Computed values

Within optB88-vdW, Sn2PtSe6 [P-31m] is found to have an energy of formation of -0.4 eV per atom.
BaIr2BAs (1 0 0) [I4mm] (6.0 Å thin film) was studied in r2SCAN+SOC (remark: doubtful), where its density of states within about 0.2 eV of the Fermi level equals 0.444 states/eV per atom.
SrMgLaIn (1 1 0) [P4mm] (13.9 Å thin film) was studied in PBEsol, where its work function equals 3.2 eV.
Within PBEsol, Al replacing Co (AlCo) (next to 6 Co, 3 Cu and 3 Ni) in Co4NiCu [R3] (1/16 substitution) (remark: doubtful) is found to have a net spin moment of the cell of 25.78 μB.
Within PBEsol, Ti3NiAl6 [Amm2] is found to have a volume of 15 Å³ per atom.
Within r2SCAN, Zr3NO [R-3] is found to have a density of states within about 0.2 eV of the Fermi level of 0.461 states/eV per atom.
Within rev-vdW-DF2, a (10-10)-oriented surface of kotulskite (PdTe) [P63/mmc] (3.6 Å thin film) is found to have a density of states within about 0.2 eV of the Fermi level of 0.636 states/eV per atom.
A neutral vacancy on the La sublattice (VLa) (next to 4 Cl and 2 In) in La4InCl5 [P-1] (supercell size: 30 atoms) was studied in r2SCAN, where its density of states within about 0.4 eV of the Fermi level equals 0.433 states/eV per atom.
Within r2SCAN, the (100) surface of Pb3SnSe4 [I4/mmm] (12.1 Å film) is found to have an ionization potential of 4.3 eV.
MgSnPAs (0 1 0) [Cc] (12.7 Å thin film) was studied in HSE06, where its ionization potential equals 5.8 eV.
Within MS2, La substituting for Sr in Sr2Pt3Sn [R-3m] (1 in 8) is found to have a density of states within about 0.4 eV of the Fermi level of 0.468 states/eV per atom.
A neutral vacancy on the P sublattice (VP) (site 2 of 4) in Cu4BiP10 [R3m] (supercell size: 30 atoms) was studied in r2SCAN, where its density of states within about 0.4 eV of the Fermi level equals 0.209 states/eV per atom.